First-principles data

Compound, Case, Theory, Result
gaseous POCl, name: chlorooxophosphorus, ωB97M-V//ωB97X-D3(BJ), O(2p) character of the hole left by vertical ionisation 41 %; Cl(3p) character of the hole left by vertical ionisation 26 %; P(3s) character of the hole left by vertical ionisation 17 %; P(3p) character of the hole left by vertical ionisation 12 %; r.m.s. radius of the orbital that loses an electron on vertical ionisation 1.7 Å
gaseous TeO(OH)2, name: dihydroxooxotellurium, ωB97M-V//ωB97X-D3(BJ), O(2p) character of the hole left by vertical ionisation 88 %; Te(5p) character of the hole left by vertical ionisation 4 %; Te(5s) character of the hole left by vertical ionisation 4 %; r.m.s. radius of the orbital that loses an electron on vertical ionisation 1.4 Å
gaseous IrO2I2, name: diiododioxoiridium, ωB97M-V//ωB97X-D3(BJ), O(2p) character of the hole left by vertical ionisation 50 %; Ir(5d) character of the hole left by vertical ionisation 40 %; I(5p) character of the hole left by vertical ionisation 9 %; r.m.s. radius of the orbital that loses an electron on vertical ionisation 1.7 Å
gaseous ZnEt(OMe), name: ethyl(methoxo)zinc, ωB97M-V//ωB97X-D3(BJ), O(2p) character of the hole left by vertical ionisation 78 %; H(1s) character of the hole left by vertical ionisation 13 %; C(2p) character of the hole left by vertical ionisation 4 %; r.m.s. radius of the orbital that loses an electron on vertical ionisation 1.3 Å
gaseous La(OH)3, name: trihydroxolanthanum, ωB97M-V//ωB97X-D3(BJ), O(2p) character of the hole left by vertical ionisation 97 %; r.m.s. radius of the orbital that loses an electron on vertical ionisation 2.3 Å
gaseous Ge(OH)(acac), name: (acetylacetonato)(hydroxo)germanium, ωB97M-V//ωB97X-D3(BJ), O(2p) character of the hole left by vertical ionisation 38 %; Ge(4s) character of the hole left by vertical ionisation 26 %; Ge(4p) character of the hole left by vertical ionisation 19 %; C(2p) character of the hole left by vertical ionisation 12 %; r.m.s. radius of the orbital that loses an electron on vertical ionisation 2.0 Å
gaseous TeO2Cl, name: chlorodioxotellurium, ωB97M-V//ωB97X-D3(BJ), O(2p) character of the hole left by vertical ionisation 84 %; Cl(3p) character of the hole left by vertical ionisation 5 %; Te(5p) character of the hole left by vertical ionisation 4 %; r.m.s. radius of the orbital that loses an electron on vertical ionisation 1.6 Å
gaseous WF5(OEt), name: ethoxopentafluorotungsten, ωB97M-V//ωB97X-D3(BJ), O(2p) character of the hole left by vertical ionisation 50 %; C(2p) character of the hole left by vertical ionisation 24 %; F(2p) character of the hole left by vertical ionisation 12 %; H(1s) character of the hole left by vertical ionisation 8 %; W(5d) character of the hole left by vertical ionisation 4 %; r.m.s. radius of the orbital that loses an electron on vertical ionisation 1.7 Å